compound	case	method	remark	mean nearest-neighbor distance of Zr [Å]	shortest nearest-neighbor distance of Zr [Å]	longest nearest-neighbor distance of Zr [Å]	displacement of Zr from the lattice site [Å]	mean nearest-neighbor distance of the replaced atom in the undoped host [Å]
ZnO (P63mc) with Zr on 2.08% of the Zn sites (8.8×10²⁰ cm⁻³)	periodic array of neutral dopants, at the undoped r2SCAN lattice, site symmetry 3m	r²SCAN	not checked against measurements	1.984	1.981	1.992	0.07	1.973
R3m-phase InGaZnO4 doped on the In site at Zr/(Zr + In) = 11.1 at.% (1.4×10²¹ Zr atoms/cm³)	crystal with Ga and Zn in separate layers, periodic array of neutral dopants, at the undoped r2SCAN lattice, site symmetry m	r²SCAN	not checked against measurements; the cell's shape limits the site symmetry	2.141	2.101	2.180	0.25	2.188
R3m-phase InGaZnO4 doped on the Ga site at Zr/(Zr + Ga) = 25 at.% (3.1×10²¹ Zr atoms/cm³)	crystal with Ga and Zn in separate layers, periodic array of neutral dopants, at the undoped r2SCAN lattice, site symmetry 3m	r²SCAN	not checked against measurements	2.010	1.977	2.070	0.03	1.932